First-principles data

Sc-Zr-Au compound ScZr2Au6 (C2/m), (010) slab, 15.3 Å film / r²SCAN / density of states within about 0.2 eV of the Fermi level 0.433 states/eV per atom
Rh-Al compound Rh3Al4 (R-3m), (0001) slab, 13.4 Å film / HSE / density of states within about 0.2 eV of the Fermi level 0.396 states/eV per atom
TaIr8 (I4/mmm), (100) surface, 8.2 Å film / GGA-PBEsol / density of states within about 0.2 eV of the Fermi level 1.208 states/eV per atom
BaSbAs (P3m1), (11-20) surface, 7.2 Å film / HSE / density of states within about 0.2 eV of the Fermi level 0.339 states/eV per atom
Sc-Ru-Co compound Sc2RuCo (Fm-3m) / HSE / density of states within about 0.2 eV of the Fermi level 0.436 states/eV per atom / mean Fermi velocity 7.343 10⁵ m/s
TiNbSi4 (titanium niobium silicide) (C2/m), (001) slab, 14.3 Å film / r²SCAN / density of states within about 0.2 eV of the Fermi level 0.444 states/eV per atom
Sr-Ni-In compound SrNi2In2, slab model of the (001) surface, about 10 Å thick (on the ordered crystal's own axes), with Al for the outermost In / GGA-PBEsol / density of states within about 0.2 eV of the Fermi level 0.747 states/eV per atom
Ag-Zn-Ga compound Ag2Zn3Ga2 (C2/m) / GGA-PBEsol (remark: doubtful: it relaxed to a cell whose proportions differ from the given one's by over 8%) / density of states within about 0.2 eV of the Fermi level 0.309 states/eV per atom
Mo-Ni compound MoNi2 (Cmcm), (001) slab, 4.2 Å film / r²SCAN / density of states within about 0.2 eV of the Fermi level 0.927 states/eV per atom
La-Al-Sn compound La3Al2Sn2 (Immm), (100) slab, 6.6 Å film / r²SCAN / density of states within about 0.2 eV of the Fermi level 0.894 states/eV per atom
La-Cu-Al compound La2Cu3Al (P6_3/mmc), (10-10) slab, 9.6 Å film / GGA-PBEsol / density of states within about 0.2 eV of the Fermi level 0.738 states/eV per atom
V-W-Mo compound V3W3Mo2 (Immm), (010) slab, 10.9 Å film / HSE / density of states within about 0.2 eV of the Fermi level 0.579 states/eV per atom
Ca-Mg-Pd compound CaMgPd (Pnma), (001) slab, 12.6 Å film / r²SCAN / density of states within about 0.2 eV of the Fermi level 0.394 states/eV per atom
Ta-Mo compound Ta3Mo5 (I4/mmm), (100) slab, 9.0 Å film / HSE / density of states within about 0.2 eV of the Fermi level 0.589 states/eV per atom
ZrGe (Pnma), (001) surface, 13.4 Å film / TASK / density of states within about 0.2 eV of the Fermi level 0.398 states/eV per atom
Hf6ZnSn2, (10-10) film, about 13 Å thick (on the ordered crystal's own axes) / vdW-DF3-opt2 (remark: doubtful: the average over energy may be far from the value at the Fermi level itself, and can even change the other way) / density of states within about 0.2 eV of the Fermi level 1.063 states/eV per atom
TiMoC (titanium molybdenum carbide) (I4_1md) / r²SCAN / density of states within about 0.2 eV of the Fermi level 0.653 states/eV per atom
Ba-Zn-Al compound BaZnAl3 (I-4m2), (100) slab, 6.7 Å film / r²SCAN / density of states within about 0.2 eV of the Fermi level 0.624 states/eV per atom
La-Au-Ga-Al compound LaAuGaAl2 (Imm2), (100) slab, 6.5 Å film / r²SCAN+SOC (remark: doubtful) / density of states within about 0.2 eV of the Fermi level 0.448 states/eV per atom
Fe-Pd-Ni compound Fe2Pd3Ni, slab model of the (100) surface, about 12 Å thick ({112} on the underlying tetragonal axes), with Co for the outermost Fe / HSE / density of states within about 0.2 eV of the Fermi level 0.277 states/eV per atom / spin polarisation near the Fermi level -42.91 % / largest spin moment on one atom 3.577 μB
HfTi2C3 (hafnium titanium carbide) (I4/mmm), (110) slab, 13.3 Å film / r²SCAN+SOC / density of states within about 0.2 eV of the Fermi level 0.137 states/eV per atom
RuCoCu (P-3m1), (10-10) surface, 8.9 Å film / GGA-PBEsol / density of states within about 0.2 eV of the Fermi level 1.226 states/eV per atom / spin polarisation near the Fermi level -2.67 % / largest spin moment on one atom 1.743 μB
Ni-Cu-Al compound Ni2CuAl2 (R3m), (11-20) slab, 6.7 Å film / GGA-PBEsol / density of states within about 0.2 eV of the Fermi level 0.658 states/eV per atom
Ta-Nb-Ir compound Ta4NbIr5 (P4/mmm) / OFR2 / density of states within about 0.2 eV of the Fermi level 0.779 states/eV per atom